compound & space group & system & functional & volume [Å³ per atom] \\
\hline
Pd$_{2}$Zn$_{3}$ & P-3m1, #164 & +2% biaxial strain in the (0001) plane & LDA & 15 \\